Relaxed structures from a DFT study of Mg on Ga's site at the Ga core of the 30° Shockley partial in GaP (F-43m)

They can include metastable forms and reference structures, such as a clean host or a free molecule. Learned potentials proposed many of the starting structures, and made any amorphous part.

The defect in the dipole's cell (Ga287MgP288, net moment 1 μB), relaxed in r2SCAN:
576
Lattice="20.6184 -18.908 0.9328 19.5518 18.908 -0.8187 0 0 15.4207" pbc="T T T"
P 12.016 9.047 -0.348
Ga 27.619 9.83 -0.273
P 16.534 5.894 -0.176
Ga 25.436 6.676 -0.191
P 18.739 9.033 -0.157
P 25.409 9.031 -0.199
Ga 14.265 9.817 -0.219
P 14.293 12.174 -0.195
P 21.067 2.742 -0.065
Ga 16.598 3.54 -0.111
Ga 23.282 3.531 -0.087
P 23.22 5.888 -0.143
Ga 18.764 6.676 -0.143
Ga 20.965 9.816 -0.15
P 20.969 12.176 -0.118
Ga 16.529 12.971 -0.124
Ga 23.188 12.96 -0.144
P 23.214 15.319 -0.072
Ga 21.179 0.384 0.047
P 16.622 15.333 -0.027
Ga 18.849 16.132 -0.008
P 12.472 -0.442 0.141
Ga 14.627 0.397 0.053
Ga 25.809 -2.753 0.237
Ga 12.493 -2.808 0.277
P 30.438 -3.444 0.372
Ga 10.315 -6.058 0.452
Ga 30.414 -5.832 0.468
P 10.346 -3.744 0.457
P 8.069 -6.737 0.571
Ga 5.864 -2.79 0.689
Ga 32.733 -2.714 0.825
P 5.908 -0.412 0.824
Ga 3.759 0.424 0.929
P 39.637 -0.404 1.059
Ga 37.428 0.398 1.11
P 32.875 -0.351 1.222
P 4.06 2.773 1.156
Ga 6.329 3.544 1.219
P 6.385 5.906 1.319
Ga 33.163 3.625 1.455
P 33.198 5.969 1.485
Ga 8.64 6.665 1.499
P 9.214 -0.602 1.617
P 10.986 2.697 1.625
P 30.955 2.888 1.616
Ga 28.753 6.737 1.622
P 28.741 9.081 1.636
Ga 10.897 9.863 1.554
Ga 13.213 3.531 1.732
P 13.162 5.892 1.657
P 26.556 5.904 1.728
Ga 15.403 6.672 1.74
P 15.39 9.03 1.719
Ga 24.299 9.812 1.738
P 17.724 2.744 1.84
P 24.401 2.747 1.844
Ga 26.607 3.542 1.788
P 19.884 5.887 1.793
Ga 22.107 6.671 1.785
P 22.079 9.029 1.773
Ga 17.623 9.819 1.77
P 17.64 12.18 1.803
P 24.295 12.169 1.766
Ga 19.869 12.968 1.822
P 28.892 -0.392 1.896
Ga 24.528 0.388 1.947
Ga 19.947 3.53 1.852
P 19.932 15.33 1.908
Ga 22.153 16.13 1.888
P 15.651 -0.4 2.034
P 22.318 -0.404 1.977
Ga 11.305 0.374 1.995
Ga 17.863 0.391 1.992
P 18.013 -16.14 2.123
Ga 20.236 -15.343 2.091
P 20.227 -3.544 2.108
Ga 15.775 -2.758 2.132
Ga 22.449 -2.762 2.112
P 20.298 -12.982 2.166
Ga 15.866 -12.176 2.226
Ga 22.529 -12.196 2.176
P 15.868 -9.821 2.247
P 22.551 -9.834 2.202
Ga 24.787 -9.052 2.244
Ga 18.089 -9.041 2.205
P 18.065 -6.684 2.188
P 24.779 -6.689 2.218
Ga 20.289 -5.902 2.172
P 13.571 -3.561 2.222
P 26.973 -3.536 2.194
Ga 29.212 -2.718 2.223
Ga 30.951 0.623 2.237
Ga 13.611 -5.92 2.264
Ga 27.017 -5.899 2.284
Ga 9.191 -2.89 2.308
P 29.281 -9.863 2.389
Ga 11.417 -9.071 2.375
P 11.403 -6.722 2.4
P 31.536 -6.665 2.435
Ga 6.957 -5.961 2.513
Ga 33.792 -5.912 2.645
P 6.977 -3.609 2.562
Ga 7.214 0.392 2.632
P 33.845 -3.549 2.748
Ga 36.11 -2.781 2.828
P 2.732 -0.407 2.861
Ga 0.532 0.403 2.916
P 36.339 -0.417 3.028
Ga 34.147 0.364 3.12
P 7.499 2.711 3.134
P 34.25 2.757 3.329
Ga 32.094 6.731 3.431
Ga 9.779 3.447 3.477
P 9.775 5.836 3.458
P 29.858 6.019 3.545
P 12.016 9.042 3.509
Ga 29.885 3.695 3.555
Ga 12.014 6.665 3.559
Ga 14.261 9.823 3.63
Ga 27.63 9.836 3.582
P 14.35 2.74 3.702
P 27.727 2.756 3.703
Ga 16.589 3.525 3.748
P 16.531 5.881 3.68
P 23.228 5.891 3.712
Ga 18.761 6.67 3.713
Ga 25.444 6.683 3.661
P 18.743 9.03 3.698
P 25.415 9.04 3.656
Ga 20.97 9.817 3.705
P 14.282 12.189 3.652
P 20.983 12.179 3.736
Ga 16.523 12.968 3.732
Ga 23.206 12.969 3.71
Ga 27.804 0.372 3.839
P 21.074 2.744 3.789
Ga 23.287 3.532 3.767
P 16.582 15.331 3.824
P 23.266 15.334 3.781
Ga 18.819 16.128 3.844
P 19.005 -0.402 3.913
P 25.607 -0.407 3.909
Ga 14.474 0.391 3.931
Ga 21.212 0.388 3.897
P 21.335 -16.137 4.012
Ga 23.573 -15.34 4.023
Ga 19.108 -2.759 4.025
P 12.231 -0.418 4.04
Ga 16.907 -15.346 4.067
P 16.963 -12.981 4.135
P 23.642 -12.979 4.106
Ga 19.186 -12.193 4.101
P 19.199 -9.831 4.128
Ga 21.428 -9.048 4.126
P 21.41 -6.688 4.107
Ga 16.952 -5.905 4.117
Ga 23.643 -5.909 4.13
P 16.896 -3.548 4.056
P 23.586 -3.549 4.058
Ga 12.439 -2.771 4.137
Ga 25.818 -2.759 4.089
Ga 25.885 -12.198 4.169
P 25.917 -9.832 4.186
Ga 14.759 -9.048 4.186
P 14.737 -6.694 4.176
P 28.173 -6.666 4.238
P 30.441 -3.444 4.229
P 12.544 -9.837 4.271
Ga 28.162 -9.045 4.29
Ga 10.259 -5.9 4.316
Ga 30.417 -5.834 4.326
P 10.221 -3.509 4.328
P 8.061 -6.719 4.429
Ga 5.941 -2.79 4.538
P 6.187 -0.422 4.634
Ga 32.736 -2.741 4.663
Ga 31.011 0.621 4.728
Ga 3.939 0.397 4.751
P 39.583 -0.409 4.932
Ga 37.383 0.397 4.999
P 4.091 2.76 5.001
P 33.06 -0.415 5.068
Ga 6.347 3.532 5.06
P 6.395 5.899 5.162
Ga 33.19 3.613 5.277
P 33.208 5.96 5.335
Ga 8.644 6.663 5.347
P 30.993 2.868 5.431
Ga 10.896 9.861 5.41
P 10.943 2.672 5.505
P 13.15 5.873 5.516
Ga 28.753 6.736 5.495
P 28.741 9.08 5.499
Ga 13.193 3.506 5.597
Ga 26.606 3.544 5.617
P 19.885 5.888 5.648
P 26.554 5.905 5.584
Ga 15.395 6.66 5.59
Ga 22.107 6.671 5.638
P 15.388 9.019 5.562
P 22.078 9.028 5.63
Ga 17.621 9.813 5.621
Ga 24.296 9.809 5.594
P 24.289 12.164 5.628
P 29.07 -0.344 5.743
P 17.728 2.745 5.694
P 24.4 2.747 5.701
Ga 19.95 3.531 5.704
P 17.643 12.174 5.652
Ga 19.872 12.967 5.67
P 19.936 15.329 5.744
Ga 22.158 16.135 5.722
P 15.671 -0.405 5.831
P 22.309 -0.405 5.849
Ga 17.876 0.391 5.814
Ga 24.515 0.388 5.826
Ga 20.226 -15.342 5.949
P 18 -16.141 5.981
P 20.293 -12.98 6.022
Ga 22.524 -12.19 6.032
P 18.064 -6.684 6.047
Ga 20.287 -5.903 6.028
P 13.574 -3.566 6.044
P 20.223 -3.545 5.965
P 26.993 -3.52 6.045
Ga 15.777 -2.762 5.972
Ga 22.444 -2.763 5.962
Ga 11.175 0.365 6.045
Ga 15.871 -12.177 6.078
P 15.869 -9.821 6.106
P 22.55 -9.828 6.057
Ga 18.09 -9.042 6.061
Ga 24.788 -9.046 6.102
P 24.785 -6.682 6.072
Ga 13.616 -5.923 6.104
Ga 27.026 -5.888 6.139
Ga 29.237 -2.689 6.083
P 29.281 -9.865 6.242
Ga 11.416 -9.073 6.196
P 11.405 -6.726 6.192
P 31.532 -6.667 6.294
Ga 6.95 -5.971 6.38
Ga 9.159 -2.887 6.378
Ga 33.788 -5.918 6.509
P 6.953 -3.624 6.458
P 33.83 -3.553 6.59
Ga 36.092 -2.775 6.695
P 2.765 -0.401 6.652
Ga 0.559 0.402 6.727
Ga 7.082 0.409 6.685
P 36.278 -0.406 6.925
Ga 34.075 0.422 7.029
P 7.461 2.737 7.012
P 9.156 -0.595 7.063
P 34.242 2.787 7.19
Ga 9.756 3.465 7.346
P 9.765 5.846 7.316
Ga 32.09 6.736 7.276
Ga 29.893 3.593 7.381
P 29.877 5.951 7.393
Ga 12.009 6.665 7.415
P 12.015 9.039 7.363
Ga 27.618 9.831 7.436
P 16.533 5.894 7.536
Ga 25.435 6.675 7.516
P 25.409 9.031 7.512
Ga 14.266 9.806 7.476
P 14.296 12.159 7.492
Ga 27.9 0.424 7.643
P 14.372 2.742 7.556
P 21.068 2.742 7.645
P 27.713 2.774 7.553
Ga 16.598 3.54 7.601
Ga 23.283 3.531 7.62
P 23.22 5.889 7.568
Ga 18.763 6.676 7.568
P 18.739 9.034 7.555
Ga 20.965 9.816 7.561
P 20.969 12.175 7.594
Ga 16.528 12.966 7.579
Ga 23.188 12.96 7.567
P 23.214 15.319 7.64
P 25.682 -0.395 7.745
P 16.61 15.328 7.661
Ga 18.842 16.128 7.687
P 18.966 -0.4 7.774
Ga 14.626 0.398 7.763
Ga 21.181 0.384 7.757
P 21.343 -16.139 7.857
Ga 16.912 -15.343 7.929
Ga 23.581 -15.344 7.866
P 16.882 -3.543 7.913
P 23.579 -3.545 7.903
Ga 19.099 -2.757 7.881
Ga 25.805 -2.755 7.924
P 12.471 -0.442 7.852
P 16.963 -12.98 7.992
P 23.644 -12.983 7.952
Ga 19.186 -12.193 7.959
Ga 25.889 -12.21 8.017
P 19.201 -9.832 7.984
P 25.915 -9.841 8.039
Ga 14.749 -9.045 8.041
Ga 21.429 -9.048 7.982
P 14.723 -6.688 8.033
P 21.412 -6.687 7.961
Ga 16.942 -5.902 7.973
Ga 23.643 -5.906 7.982
Ga 12.493 -2.807 7.989
P 12.525 -9.818 8.123
Ga 28.159 -9.052 8.145
P 28.166 -6.673 8.094
P 30.418 -3.453 8.096
Ga 10.314 -6.058 8.163
Ga 30.411 -5.844 8.19
P 10.347 -3.744 8.169
P 8.069 -6.737 8.283
Ga 5.864 -2.789 8.4
Ga 32.714 -2.76 8.527
P 5.908 -0.412 8.535
Ga 3.758 0.423 8.64
P 39.64 -0.409 8.773
Ga 37.433 0.391 8.84
P 32.921 -0.39 8.935
P 4.059 2.772 8.867
Ga 6.328 3.542 8.93
P 6.383 5.903 9.029
Ga 33.19 3.625 9.145
P 33.201 5.968 9.185
Ga 8.638 6.661 9.209
P 9.214 -0.602 9.327
P 10.985 2.697 9.335
P 30.971 2.901 9.339
Ga 28.754 6.735 9.322
P 28.742 9.078 9.344
Ga 10.894 9.86 9.264
Ga 13.213 3.532 9.443
P 13.161 5.892 9.368
P 26.556 5.906 9.436
Ga 15.4 6.679 9.449
P 15.385 9.038 9.427
Ga 24.297 9.813 9.448
Ga 26.603 3.547 9.485
P 19.882 5.889 9.504
Ga 22.105 6.673 9.495
P 22.078 9.031 9.485
Ga 17.619 9.823 9.479
P 17.634 12.184 9.514
P 24.294 12.17 9.477
Ga 19.864 12.97 9.531
P 28.913 -0.406 9.649
P 17.723 2.746 9.551
P 24.401 2.746 9.552
Ga 19.946 3.532 9.561
P 19.92 15.331 9.613
Ga 22.144 16.129 9.595
P 15.65 -0.4 9.744
P 22.324 -0.404 9.686
Ga 11.305 0.375 9.705
Ga 17.861 0.392 9.702
Ga 24.536 0.387 9.653
P 18.015 -16.144 9.833
Ga 20.237 -15.346 9.801
P 20.229 -3.544 9.816
Ga 15.777 -2.758 9.843
Ga 22.452 -2.762 9.817
Ga 30.981 0.616 9.758
P 20.296 -12.984 9.876
Ga 15.87 -12.176 9.933
Ga 22.527 -12.199 9.885
P 22.546 -9.837 9.912
Ga 18.09 -9.041 9.914
P 18.066 -6.684 9.897
P 24.768 -6.695 9.926
Ga 20.29 -5.902 9.881
P 13.572 -3.561 9.933
P 26.925 -3.544 9.883
Ga 29.156 -2.766 9.946
P 15.868 -9.821 9.956
Ga 24.781 -9.058 9.954
Ga 13.612 -5.92 9.974
Ga 27.004 -5.909 9.993
Ga 9.19 -2.889 10.02
P 29.277 -9.869 10.101
Ga 11.417 -9.071 10.082
P 11.403 -6.723 10.11
P 31.535 -6.674 10.148
Ga 6.955 -5.96 10.223
Ga 33.804 -5.923 10.33
P 6.976 -3.608 10.274
Ga 7.214 0.392 10.342
P 33.867 -3.599 10.382
Ga 36.088 -2.802 10.518
P 2.732 -0.409 10.573
Ga 0.532 0.4 10.63
P 36.321 -0.428 10.743
P 7.499 2.71 10.845
Ga 34.148 0.41 10.854
P 34.266 2.791 11.03
Ga 32.099 6.729 11.137
Ga 9.779 3.447 11.188
P 9.774 5.836 11.169
P 29.858 6.024 11.249
P 12.015 9.045 11.22
Ga 29.857 3.704 11.258
Ga 12.013 6.668 11.271
Ga 14.258 9.836 11.343
Ga 27.629 9.837 11.289
P 14.35 2.742 11.413
P 27.709 2.769 11.413
P 16.528 5.888 11.392
P 23.226 5.892 11.421
Ga 18.759 6.674 11.424
Ga 25.441 6.685 11.369
P 18.739 9.034 11.409
P 25.415 9.042 11.365
Ga 20.966 9.82 11.416
P 14.274 12.199 11.368
P 20.978 12.182 11.447
Ga 16.513 12.977 11.443
Ga 23.202 12.97 11.421
P 21.072 2.744 11.497
Ga 16.588 3.53 11.459
Ga 23.285 3.533 11.474
P 16.569 15.338 11.534
P 23.259 15.335 11.491
P 19.003 -0.402 11.621
P 25.61 -0.407 11.619
Ga 14.474 0.393 11.642
Ga 21.209 0.388 11.602
Ga 27.796 0.399 11.561
Ga 18.806 16.126 11.551
P 21.332 -16.141 11.724
Ga 23.569 -15.344 11.734
Ga 19.112 -2.759 11.735
P 12.231 -0.418 11.75
Ga 16.925 -15.332 11.777
P 16.968 -12.971 11.846
P 23.636 -12.985 11.817
Ga 19.19 -12.188 11.812
P 19.2 -9.828 11.839
Ga 21.428 -9.047 11.837
P 21.409 -6.687 11.818
Ga 16.953 -5.905 11.827
Ga 23.641 -5.909 11.841
P 16.899 -3.548 11.766
P 23.578 -3.549 11.769
Ga 12.44 -2.771 11.848
Ga 25.809 -2.764 11.8
Ga 25.878 -12.208 11.879
P 25.903 -9.846 11.896
Ga 14.759 -9.048 11.896
P 14.737 -6.694 11.886
P 28.143 -6.7 11.947
P 30.299 -3.499 11.892
P 12.545 -9.839 11.978
Ga 28.145 -9.065 12.001
Ga 10.259 -5.9 12.026
Ga 30.371 -5.852 12.024
P 10.222 -3.509 12.038
P 8.06 -6.718 12.138
Ga 5.936 -2.79 12.249
P 6.187 -0.422 12.344
Mg 32.653 -2.758 12.373
Ga 3.939 0.396 12.463
P 39.575 -0.409 12.644
Ga 37.371 0.393 12.713
Ga 30.989 0.661 12.673
P 4.09 2.759 12.712
P 33.043 -0.325 12.786
Ga 6.347 3.532 12.771
P 6.395 5.898 12.873
Ga 33.201 3.624 12.989
P 33.206 5.97 13.046
P 30.973 2.929 13.146
Ga 8.645 6.665 13.058
Ga 10.897 9.876 13.118
P 10.943 2.673 13.215
P 13.15 5.876 13.227
Ga 28.749 6.741 13.204
P 28.74 9.083 13.206
Ga 13.193 3.509 13.308
Ga 26.593 3.553 13.336
P 26.551 5.911 13.293
Ga 15.393 6.669 13.303
Ga 22.106 6.671 13.348
P 15.382 9.031 13.279
P 22.077 9.029 13.339
Ga 17.618 9.819 13.334
Ga 24.296 9.809 13.304
P 24.288 12.164 13.337
P 17.728 2.746 13.402
P 24.392 2.747 13.409
Ga 19.95 3.531 13.414
P 19.885 5.889 13.357
P 17.637 12.18 13.364
Ga 19.867 12.97 13.382
Ga 22.15 16.135 13.434
P 15.671 -0.405 13.54
P 29.026 -0.361 13.463
Ga 17.876 0.391 13.522
Ga 24.501 0.387 13.532
P 19.926 15.332 13.456
P 22.3 -0.407 13.555
P 17.998 -16.141 13.694
Ga 20.224 -15.342 13.66
P 20.292 -12.98 13.733
Ga 22.522 -12.191 13.743
Ga 20.288 -5.903 13.74
P 20.225 -3.545 13.678
Ga 15.778 -2.762 13.682
Ga 22.447 -2.764 13.679
Ga 15.872 -12.171 13.789
P 15.869 -9.818 13.817
P 22.547 -9.83 13.769
Ga 18.09 -9.04 13.772
Ga 24.785 -9.049 13.813
P 18.064 -6.683 13.758
P 24.778 -6.685 13.785
Ga 13.616 -5.924 13.814
Ga 27.018 -5.894 13.849
P 13.575 -3.566 13.754
P 26.962 -3.524 13.77
Ga 29.208 -2.726 13.778
Ga 11.176 0.366 13.755
Ga 11.417 -9.074 13.906
P 11.406 -6.727 13.901
P 29.282 -9.864 13.952
P 31.534 -6.653 13.995
Ga 6.949 -5.971 14.09
Ga 9.158 -2.887 14.088
Ga 33.798 -5.885 14.24
P 6.951 -3.624 14.167
P 33.885 -3.546 14.383
Ga 36.096 -2.778 14.433
P 2.764 -0.401 14.362
Ga 0.558 0.402 14.435
Ga 7.083 0.409 14.396
P 36.245 -0.396 14.631
P 7.462 2.738 14.722
P 9.156 -0.595 14.773
Ga 34.045 0.485 14.754
P 34.242 2.832 14.92
P 9.766 5.848 15.027
Ga 32.089 6.737 14.995
Ga 9.756 3.466 15.057
Ga 29.872 3.617 15.123
P 29.869 5.968 15.105
Ga 12.009 6.671 15.125
P 14.373 2.742 15.266
P 27.699 2.775 15.262
P 25.652 -0.397 15.45
Ga 27.858 0.422 15.363
P 18.965 -0.401 15.484
P 21.342 -16.139 15.568
Ga 16.916 -15.328 15.642
Ga 23.58 -15.343 15.577
P 16.882 -3.543 15.624
P 23.582 -3.545 15.626
Ga 19.099 -2.757 15.592
P 16.966 -12.968 15.704
P 23.645 -12.982 15.663
Ga 19.189 -12.187 15.67
Ga 25.889 -12.208 15.727
P 19.203 -9.827 15.695
P 25.917 -9.839 15.749
Ga 21.43 -9.046 15.694
P 14.722 -6.687 15.744
P 21.413 -6.686 15.674
Ga 16.942 -5.902 15.684
Ga 23.644 -5.905 15.697
P 12.525 -9.817 15.835
Ga 14.748 -9.044 15.753
P 28.17 -6.669 15.804
Ga 28.161 -9.048 15.853
